Simulation summary

A (010) slab of Sc₄AlN₅ (#71) (film thickness 8.9 Å) was studied in GGA-PBEsol, where its ionization potential (IP) equals 3.7 eV. Within MACE-MPA-0 (machine-learned potential), FeNi₂ (#47) is found to have an atomic volume of 11 A^3/atom. Within HSE06@PBE, a 2D form of BiSb₃Se₃Te₃ (#6) (number of layers: 1) (remark: doubtful) is found to have an EA of 4.0 eV. A Hf_{Nb} center in TaNb₂CN₂ (#71) (25% Hf substitution) was studied in GGA-PBE, where its near-Fermi-level density of states (DOS, window half-width ≈ 0.4 eV) equals 0.376 states/eV per atom. Within r²SCAN, a (110) thin film of ScInN₂ (~9 Å slab cut parallel to {100} of the cubic parent structure, with Y occupying the outermost Sc sites) is found to have a calculated Eg^dir of 0.405 eV. A Si_{Hf}[0] center in zircon-type hafnium silicate (36-atom supercell, referenced to the pure elements) was studied in PW91 (remark: doubtful: it includes the strain energy of another functional's geometry), where its E_form equals 7.1 eV. A (112̄0) slab of Cd₂AsCl (#160) (film thickness 4.4 Å) was studied in PBE+D3(BJ) (remark: doubtful: it includes the strain energy of another functional's geometry), where its γ_surf equals 0.3 J m⁻². Within revPBE+D3(BJ), a 2D form of GaSe (gallium selenide) is found to have an ionization potential (IP) of 5.7 eV.